Computed values

compound	symmetry	functional	CdAl₄SbAs₃Se–CdAl₄SbP₃Se mixing energy (Pm endmembers as reference) [meV/atom]
CdAl₄SbAsP₂Se	Pm, #6	HSE06 hybrid DFT	0.104